Computed values

Ti3Co2Cu (P4/mmm), (110) surface, 4.2 Å film | SOGGA | work function 4.1 eV
In2Al2N3P (Pm) | r2SCAN+SOC | density of states within about 0.4 eV of the Fermi level 0.042 states/eV per atom
CdF<sub>2</sub> (P4<sub>2</sub>/mnm), (110) surface plane, 10.8 Å thick film | BEEF-vdW | ionization energy 8.2 eV; vs lab value: CdF2 (Fm-3m): ionisation energy = 11.7 eV (photoemission threshold, UPS)
Ti5Pt4Pd (P4/mmm), (110) surface, 7.9 Å film | r2SCAN+D3(BJ)-ATM+SOC | calculated band gap 0.0 eV
Ba<sub>2</sub>ZnSn (P2<sub>1</sub>/m), (010) surface plane, 14.4 Å thick film | HISS | ionization energy 2.6 eV
Ir<sub>4</sub>Ni<sub>5</sub> (I4/mmm), (100) surface plane, 7.8 Å thick film | HSE06 (remark: doubtful: it includes the strain energy of another functional's geometry) | surface energy 1.9 J/m2
NiCl<sub>2</sub> (P6<sub>3</sub>mc), two-dimensional crystal, thickness 1 layer | TASK | hole mass (harmonic mean over directions) 0.916 m_e | largest spin moment on one atom 1.598 μB
Ti<sub>2</sub>Co<sub>2</sub>Cu<sub>2</sub>GaAl (P-4m2), Ga<sub>Cu</sub><sup>0</sup> center, 32 atoms/cell | r²SCAN | density of states within about 0.4 eV of the Fermi level 0.681 states/eV per atom
Sn<sub>5</sub>S<sub>6</sub>Se<sub>4</sub> (C2/m) | LDA (remark: doubtful: it includes the strain energy of another functional's geometry) | formation energy -0.4 eV/atom
chalcopyrite AgAlSe<sub>2</sub> (I-42d), Pb<sub>Al</sub> center, sublattice concentration 1/10 | PBEsol | net spin moment of the cell 0.925 μB | largest spin moment on one atom 0.101 μB
ilmenite-type MgTiO<sub>3</sub>, Hf<sub>Mg</sub> center, sublattice concentration 1/8 | HSE06 | calculated widest gap near the Fermi level 4.130 eV | calculated gap between filled and empty levels 0.501 eV | net spin moment of the cell 2 μB | largest spin moment on one atom 0.306 μB; vs lab value: undoped MgTiO3 (R-3): band gap = 3.7 eV (298 K)
Mg<sub>3</sub>ZnO<sub>4</sub> (Imm2), (100) surface plane, 8.7 Å thick film | HSE06 | surface energy 1.2 J/m2
Zr<sub>3</sub>In (P6<sub>3</sub>/mmc), In<sub>Zr</sub><sup>0</sup> center (site 2 of 2), in the zirconium-rich limit, using a cell of 32 atoms | PET-OMat-S (machine-learned potential) | formation energy 1.1 eV
Y<sub>2</sub>CBr<sub>2</sub> (R-3m), two-dimensional crystal, thickness 1 layer | PET-OMAD-S+D3(BJ) (machine-learned potential) | cleavage energy 0.5 J/m2
Ga<sub>5</sub>As<sub>2</sub>Sb<sub>3</sub> (I-4m2), (100) surface plane, 6.3 Å thick film | r2SCAN+rVV10 | ionization energy 4.8 eV
Cd<sub>5</sub>HgTe<sub>6</sub> (C2), (100) surface plane, 6.9 Å thick film | r²SCAN | ionization energy 5.3 eV